Computed values

AlTe (Fm-3m) by MS2 -> calculated bandgap energy 0.00 eV
Zr3Ti6CN2 (No. 12) by HSE06 -> volume 15.2 Å³/atom
NaAsH2 (No. 8) by HSE06@PBE -> calculated bandgap energy 2.11 eV
Sb3AlN3P (No. 156) by PBEsol (remark: doubtful: the cell is unstable against strain in DFT) -> single-crystal elastic constant C11 111.2 GPa, single-crystal elastic constant C12 119.1 GPa, single-crystal elastic constant C13 54.80 GPa, single-crystal elastic constant C33 128.2 GPa, single-crystal elastic constant C44 17.23 GPa
Mg8Cu2AlZn (No. 89), +0.5% uniaxial deformation along [001] by r²SCAN+D3(BJ) -> volume 18.5 Å³/atom
AgLi2LaP2 (No. 164) by PBEsol+D3(BJ) (remark: doubtful: the gap is so narrow that the bands may be crossed or inverted) -> calculated bandgap energy 0.06 eV
ZrNH (No. 216) by r²SCAN -> bulk elastic modulus 203 GPa
Ti3AuN (No. 221) by HSE06 (remark: doubtful: the cells may be in different spin or electronic states, so their differences needn't come from the stated change; without LO-TO splitting) -> highest-frequency Γ mode without LO–TO splitting 658 cm^-1